Computed values

With PBE0, we obtain for Si in I-43m a calculated largest E_g near the Fermi energy of 2.767 eV and a calculated energy gap between occupied and unoccupied states of 2.767 eV. When Si (phase not stated) is measured, the band gap is 1.12 eV (near room temperature).
Calculations on a (100)-oriented surface of stannic oxide (SnO₂) in #82 (thickness t = 10.0 Å) with MACE-MPA-0 (machine-learned potential) yield a specific surface energy of 0.12 J/m².
With DFT-PBEsol, we obtain for Rb2Cu2Ti2P3N in Fmm2 a formation energy from the elements of -0.64 eV atom⁻¹.
Calculations on rock-salt KCl in Fm-3m with DFT-PBE yield a calculated band-gap energy of 5.27 eV. When KCl (Fm-3m) is measured, the band gap is 8.4 eV (direct).
With PET-OMAD-S (machine-learned potential), we obtain for the point defect V_S⁰ (site 5 of 5) in zinc sulphide (ZnS) in #8 (30-atom supercell, Zn-rich conditions) a formation enthalpy of 2.01 eV.
With DFT-PBE, we obtain for a sheet of W2Zr2S6TeSe (remark: doubtful) a work function of 5.45 eV.
With HSE06@PBE, we obtain for willemite-II Si3N4 in I-43d a calculated band-gap energy of 5.55 eV. In the lab, Si3N4 (amorphous) shows a band gap of 5.0 eV (approximate value).
Calculations on a sheet of BiSbSeTe2 in R3m (2 layers) with hybrid DFT (HSE06) (remark: doubtful) yield an EA of 4.07 eV.